2H-MoS2:Ta (P63/mmc, [Ta] = 5.8×10²⁰ cm⁻³, 3.12% of Mo sites), non-SOC calculation, bulk layered phase, ordered array of charge-neutral dopants, undoped lattice constants from r2SCAN+rVV10 | TASK on r2SCAN+rVV10 geometries (remark: not checked against measurements) | dopant scattering potential for holes (rms matrix element times cell volume, between states 0.57 Å⁻¹ apart and 0.48 eV from the band edge) 96 eV Å³
GaAlAs2 in the P-4m2 structure with 6.25% substitution of Al by Cd (6.8×10²⁰ cm⁻³), ordered alloy, periodic dopants in charge state q = 0, undoped lattice parameters from r2SCAN, w/o SOC | r2SCAN (remark: not checked against measurements) | dopant scattering potential for holes (rms matrix element times cell volume, between states 0.55 Å⁻¹ apart and 0.21 eV from the band edge) 4 eV Å³
Zn-doped AlSb (F-43m, 5.4×10²⁰ cm⁻³, 3.12% of Al sites substituted), periodic dopant array, charge state q = 0, cell fixed to the undoped r2SCAN+rVV10 lattice, no SOC | r2SCAN (remark: not checked against measurements) | dopant scattering potential for holes (rms matrix element times cell volume, between states 0.51 Å⁻¹ apart and 0.21 eV from the band edge) 62 eV Å³
InAlP2 (P-4m2) with Mg on 3.12% of the Al sites (3.4×10²⁰ cm⁻³), ordered alloy, periodic array of neutral dopants, at the undoped r2SCAN lattice, no spin-orbit coupling | r2SCAN (remark: not checked against measurements) | dopant scattering potential for holes (rms matrix element times cell volume, between states 0.48 Å⁻¹ apart and 0.17 eV from the band edge) 100 eV Å³
P_Se-substituted γ-InSe (R3m) at an P fraction of 6.25% on the Se site, 1.1×10²¹ cm⁻³, bulk layered material, dopants in the neutral charge state, periodically repeated, on the site beside 3 In below the midplane of its layer (along z), pristine-host r2SCAN+rVV10 cell, 3m point symmetry, without SOC | r2SCAN on r2SCAN+rVV10 geometries (remark: not checked against measurements; another form is close in energy, and other methods may prefer it) | dopant scattering potential for holes (rms matrix element times cell volume, between states 0.37 Å⁻¹ apart and 0.61 eV from the band edge) 210 eV Å³
BAs:Ge (F-43m, [Ge] = 1.1×10²¹ cm⁻³, 3.12% of the As sublattice), neutral dopants in a periodic supercell, undoped r2SCAN lattice parameters, without SOC | r2SCAN (remark: not checked against measurements) | dopant scattering potential for holes (rms matrix element times cell volume, between states 0.66 Å⁻¹ apart and 0.48 eV from the band edge) 56 eV Å³
BAs:C (F-43m, [C] = 2.3×10²¹ cm⁻³, 6.25% of the As sublattice), neutral dopants in a periodic supercell, undoped r2SCAN lattice parameters, without SOC | HSE06 on r2SCAN geometries (remark: not checked against measurements) | dopant scattering potential for holes (rms matrix element times cell volume, between states 0.93 Å⁻¹ apart and 0.52 eV from the band edge) 31 eV Å³
Be-doped InSb (F-43m, 9.0×10²⁰ cm⁻³, 6.25% of In sites substituted), periodic dopant array, charge state q = 0, cell fixed to the undoped r2SCAN+rVV10 lattice, no SOC | r2SCAN (remark: not checked against measurements) | dopant scattering potential for holes (rms matrix element times cell volume, between states 0.68 Å⁻¹ apart and 0.27 eV from the band edge) 9 eV Å³
GaAlAs2 in the P-4m2 structure with 6.25% substitution of Ga by Cd (6.8×10²⁰ cm⁻³), ordered alloy, periodic dopants in charge state q = 0, undoped lattice parameters from r2SCAN, w/o SOC | r2SCAN (remark: not checked against measurements) | dopant scattering potential for holes (rms matrix element times cell volume, between states 0.55 Å⁻¹ apart and 0.21 eV from the band edge) 18 eV Å³